* rutile (titanium(IV) oxide), Os-on-Ti substitution (Os_Ti), charge +2, spin 1, about C2h symmetry, nucleus: Os with 6 O at 1.87 to 1.95 Å, part of the defect and with the most spin: HSE (remark: transition-metal guests' couplings missed their lab check; the orbital term is left out, and may be large; the isotropic part lacks core polarization; in a test radical the isotropic part was over 25% off the all-electron value) b(¹⁸⁹Os) (with A∥ = a + 2b) 38.0 MHz
* wurtzite AlN (P63mc), Os on Al's site, charge +2, spin 1/2, about Cs symmetry, nucleus: Os with 4 N at 1.87 to 2.01 Å, part of the defect and with the most spin: HSE (remark: transition-metal guests' couplings missed their lab check; the orbital term is left out, and may be large; the isotropic part lacks core polarization; in a test radical the isotropic part was over 25% off the all-electron value) b(¹⁸⁹Os) (with A∥ = a + 2b) -72.0 MHz